When the reaction Hf(MeCp)2Me2 → HfC12H13* + H* + CH3* + CH3* (in which further bonds part too; Hf(MeCp)2Me2 = dimethylbis(methylcyclopentadienyl)hafnium) on clean (110) surface of molybdenum (cell footprint 1.12 nm²) is calculated with RPBE//r²SCAN+rVV10 (remark: r2SCAN+rVV10 missed its lab check on barriers; a higher saddle may lie on the way; crowded by its periodic images; other bonds change too), the saddle-point energy relative to the isolated reactants is 0.79 eV and the highest barrier measured from an on-path minimum is 0.32 eV.

When the reaction Ru(tmm)(CO)3 → Ru(tmm)(CO)2* + CO* (Ru(tmm)(CO)3 = tricarbonyl(trimethylenemethane)ruthenium) at a full inhibitor layer of benzoic acid (bound by PhCOOH → C7H5O2* + ½ H2; 1.9 per nm²) on clean (0001) surface of ruthenium (cell footprint 1.57 nm²) is calculated with r²SCAN+rVV10 (remark: not checked against measurements; the inhibitors move aside, over an unknown barrier; the top is only an upper limit; the top may be a constrained point on the way into the layer), the saddle-point energy relative to the isolated reactants is 1.07 eV and the ETS(inhibited) − ETS(uninhibited), each at its best site is 5.01 eV.

We ran r²SCAN+rVV10 on the reaction O-H* + ZrCl4 → O-ZrCl3* + HCl at a full inhibitor layer of (dimethylamino)trimethylsilane (bound by SiMe3(NMe2) + H* → SiC3H9* + C2H7N; 2.5 per nm²) on amorphous HfO2 with 6.7×10¹⁴ OH/cm² (cell footprint 1.19 nm²) (remark: not checked against measurements; one patch of a glass that a learned potential made) and found that its saddle-point energy relative to the isolated reactants is -0.31 eV, its reaction barrier from the adsorbed state is 0.92 eV, its ETS(inhibited) − ETS(uninhibited), each at its best site is 1.37 eV, its final-state energy with products adsorbed, relative to reactants at infinite separation is -0.57 eV and its reaction energy including product desorption, relative to the separated reactants is -0.32 eV.

When the reaction Mo(PhEt)2 → C16H19Mo* + H* (by C-H scission; Mo(PhEt)2 = bis(ethylbenzene)molybdenum) on bare Cu(111) (1.48 nm² cell) is calculated with rev-vdW-DF2//r²SCAN+rVV10 (remark: r2SCAN+rVV10 missed its lab check on barriers; a structure isn't fully relaxed; the path was followed in a higher electronic state; the saddle may be that of another motion), the saddle-point energy relative to the isolated reactants is 0.28 eV.